At the GGA-PBEsol level, the (110) facet of HfCrFeAl intermetallic (space group F-43m) (6.5 Å film) shows a vacuum work function of 4.4 eV.

At the HSE level, the (010) facet of La3PSe2 (space group C2/m) (6.4 Å film) (remark: doubtful) shows a vacuum work function of 2.6 eV.

According to GGA-PBEsol, the (110) facet of ScRuNiZn intermetallic (space group F-43m) (6.4 Å film) has a vacuum work function of 4.3 eV.

According to HSE06+D3(BJ), a 2D form of tantalum titanium tin selenide TaTi2Sn2Se10 (space group C2/m) (2 layers) has a vacuum work function of 5.4 eV.

According to GGA-PBEsol, a (110) film of Ti4FeNi (about 8 Å thick, with Cu for the outermost Fe) has a vacuum work function of 4.1 eV.

At the HSE level, the (10-10) surface of YNb2B6 (space group P6/mmm) (18.8 Å film) shows a vacuum work function of 5.1 eV.

According to r²SCAN, the (010) facet of MnFe5Al6 intermetallic (space group Cmmm) (18.2 Å film) (remark: doubtful) has a vacuum work function of 4.5 eV.

According to r²SCAN, the (100) facet of Hf2NbCN2 (space group I4mm) (9.5 Å film) has a vacuum work function of 3.3 eV.

According to HISS, the (110) surface of Sc2Ag3Ga2 (space group Cmmm) (12.0 Å film) (remark: doubtful: the differences between the cells may be largely numerical noise or rounding) has a vacuum work function of 3.8 eV.

At the DFT-LDA level, the (100) surface of CaIrSn3 (space group I4mm) (4.7 Å film) shows a vacuum work function of 4.0 eV.

According to HSEsol, the (10-10) surface of Sc3PtGa5 (space group P-62m) (17.2 Å film) has a vacuum work function of 3.9 eV.

At the HSE level, the (0001) facet of TiW3 intermetallic (space group R-3m) (5.5 Å film) shows a vacuum work function of 3.9 eV.

At the r2SCAN+rVV10 level, the (010) surface of La2NiPtO6 (space group P21/c) (8.5 Å film) shows a vacuum work function of 5.3 eV.

According to r2SCAN+rVV10, the (110) facet of PtNi2CuAl4 intermetallic (space group P4mm) (6.2 Å film) has a vacuum work function of 4.9 eV.

At the optB88-vdW level, a (100)-cut slab of HfGe2 (hafnium digermanide) (about 8 Å thick, with Si for the outermost Ge) shows a vacuum work function of 4.7 eV.

At the GGA-PBEsol level, the (001) facet of palladium telluride Pd2Te (space group I4/mmm) (12.3 Å film) shows a vacuum work function of 4.5 eV.

According to GGA-PBEsol, the (110) facet of Cu3SbTe4 (space group Pmn2_1) (11.1 Å film) has a vacuum work function of 5.0 eV.

According to HSE, the (010) surface of La3Ru2Cu4 (space group C2/m) (4.2 Å film) has a vacuum work function of 3.1 eV.

At the r2SCAN+D3(BJ) level, the (11-20) facet of Mg5Zn intermetallic (space group P-6m2) (7.8 Å film) shows a vacuum work function of 3.6 eV.

At the GGA-PBEsol level, the (11-20) facet of strontium rhodium arsenide SrRhAs (space group P6_3/mmc) (8.3 Å film) shows a vacuum work function of 3.5 eV.

At the r²SCAN level, the (100) facet of uranium tungsten carbide UWC2 (space group Pnma) (11.2 Å film) shows a vacuum work function of 3.8 eV.

According to GGA-PBEsol, a (100)-cut slab of strontium indium phosphide SrInP (about 7 Å thick (on the ordered crystal's own axes), with Ca for the outermost Sr) has a vacuum work function of 4.0 eV.

At the vdW-DF2 level, a (101)-cut slab of palladium silicide Pd4Si (about 9 Å thick, with Au for the outermost Pd) shows a vacuum work function of 5.2 eV.

At the GGA-PBEsol level, a (001) film of Ti5MoMn6 (about 12 Å thick ({110} on the underlying cubic axes), with Hf for the outermost Ti) shows a vacuum work function of 4.3 eV.

According to r²SCAN, the (100) surface of Mg5HfAu6 (space group C2/m) (7.0 Å film) has a vacuum work function of 4.0 eV.

According to r²SCAN, the (100) facet of Pd3Au8 intermetallic (space group C2/m) (8.6 Å film) has a vacuum work function of 5.2 eV.

According to BEEF-vdW, the (100) facet of Y2Cu2Ga intermetallic (space group Immm) (8.2 Å film) has a vacuum work function of 3.7 eV.

According to r²SCAN, the (10-10) facet of YbPdPb intermetallic (space group P-62m) (20.3 Å film) has a vacuum work function of 3.4 eV.

At the HSE level, the (010) facet of Ti3Ir intermetallic (space group Immm) (4.4 Å film) shows a vacuum work function of 4.4 eV.

According to r²SCAN, a (001) film of AuBi (about 12 Å thick, with Pd for the outermost Au) has a vacuum work function of 4.4 eV.

According to MS1, the (010) facet of platinum boride Pt2B (space group Fddd) (8.6 Å film) has a vacuum work function of 5.4 eV.

At the r²SCAN level, the (100) facet of titanium telluride Ti2Te3 (space group C2/m) (12.0 Å film) (remark: doubtful: the differences between the cells may be largely numerical noise or rounding) shows a vacuum work function of 4.5 eV.